Task: estimate the r2SCAN result for the (100) surface of SrMgP2O7 (space group P21/c).
Answer: surface formation energy 0.72 J/m^2

Task: estimate the r2SCAN result for Nb₂NiSi₂ (011) (space group Immm, #71) (spin-restricted).
Answer: surface formation energy 2.50 J/m^2

Task: estimate the r2SCAN+U+rVV10 result for O₄TiV (111) (space group C222₁, #20).
Answer: surface formation energy 0.94 J/m^2

Task: estimate the r2SCAN result for Ga₁₆N₁₅P (110) (space group Im-3m, #229).
Answer: surface formation energy 0.53 J/m^2

Q: What does r2SCAN give for Au₅Ba (20-21) (space group P6/mmm, #191)?
A: The surface formation energy is 0.71 J/m^2.

Task: estimate the r2SCAN result for the (331) surface of Li2PtGa (space group F-43m).
Answer: surface formation energy 0.96 J/m^2

Q: What does r2SCAN+rVV10 give for AgCd₂GaS₂Se₂ (11-1) (space group Cm, #8)?
A: The surface formation energy is 0.37 J/m^2.

Task: estimate the r2SCAN result for HfN₄Zr₂ (001) (space group Pnma, #62).
Answer: surface formation energy 1.40 J/m^2

Task: estimate the r2SCAN result for Ag₃CuLa₂₀S₃₂ (312) (space group I-4, #82).
Answer: surface formation energy 0.61 J/m^2

Task: estimate the r2SCAN result for CdW₃₁ (311) (space group Fm-3m, #225).
Answer: surface formation energy 3.76 J/m^2

Task: estimate the r2SCAN+rVV10 result for the (001) surface of Th2N2Te (space group I4/mmm).
Answer: surface formation energy 0.92 J/m^2

Q: What does PBEsol give for trinickel boride (101) (space group Pnma, #62) (spin-restricted)?
A: The surface formation energy is 2.61 J/m^2.

Task: estimate the r2SCAN result for InNiSn₅Y₂ (111) (space group Amm2, #38) (spin-restricted).
Answer: surface formation energy 0.87 J/m^2

Q: What does r2SCAN give for Al₁₅Mg₂Sr₂ (11-23) (space group R-3m, #166)?
A: The surface formation energy is 0.80 J/m^2.

Q: What does r2SCAN give for CGaTi₂ MAX phase (0001) (space group P6₃/mmc, #194)?
A: The surface formation energy is 2.28 J/m^2.

Q: What does PBEsol give for N₄ScZr₅ (11-2) (space group C2/m, #12)?
A: The surface formation energy is 1.64 J/m^2.

Task: estimate the r2SCAN+rVV10 result for O₅Pb₂Te (110) (space group C2/c, #15).
Answer: surface formation energy 0.63 J/m^2

Q: What does r2SCAN give for Co₂FeY₂ (013) (space group Immm, #71)?
A: The surface formation energy is 1.36 J/m^2.

Q: What does r2SCAN give for HfN₅Sc₄ (101) (space group C2/m, #12)?
A: The surface formation energy is 1.47 J/m^2.

Task: estimate the r2SCAN+D4 result for hafnium triselenide (102) (space group P2₁/m, #11).
Answer: surface formation energy 0.29 J/m^2

Task: estimate the r2SCAN+rVV10 result for the (101) surface of Zr2Si (space group I4/mcm).
Answer: surface formation energy 2.32 J/m^2

Q: What does r2SCAN+rVV10 give for Br₄Cs₆O (01-11) (space group R-3c, #167)?
A: The surface formation energy is 0.26 J/m^2.

Task: estimate the r2SCAN+rVV10 result for the (001) surface of La4Bi2S9 (space group Pnma).
Answer: surface formation energy 0.81 J/m^2

Task: estimate the r2SCAN+rVV10 result for the (001) surface of TlCu3S2 (space group C2/m).
Answer: surface formation energy 0.35 J/m^2

Q: What does r2SCAN give for Ba₈MoO₄₈Pt₈Te₇ (10-10) (space group P312, #149) (remark: may be polar)?
A: The surface formation energy is 1.24 J/m^2.

Task: estimate the r2SCAN+rVV10 result for BeGeIn₂N₄ (110) (space group Pmn2₁, #31).
Answer: surface formation energy 1.54 J/m^2

Task: estimate the r2SCAN result for CoGeLiTi (331) (space group F-43m, #216) (spin-restricted) (remark: may be polar).
Answer: surface formation energy 1.88 J/m^2

Q: What does r2SCAN+rVV10 give for MgNi₂ (331) (space group Fd-3m, #227)?
A: The surface formation energy is 2.08 J/m^2.

Task: estimate the r2SCAN result for InPt (31-3) (space group C2/m, #12).
Answer: surface formation energy 1.08 J/m^2

Q: What does r2SCAN give for GaZn₃Zr₂ (01-15) (space group R-3m, #166)?
A: The surface formation energy is 1.67 J/m^2.

Q: What does r2SCAN give for Al₂CaNi₃ (110) (space group Cmmm, #65) (spin-restricted)?
A: The surface formation energy is 1.45 J/m^2.

Q: What does r2SCAN+rVV10 give for I₆Rb₄Sr (12-32) (space group R-3c, #167)?
A: The surface formation energy is 0.22 J/m^2.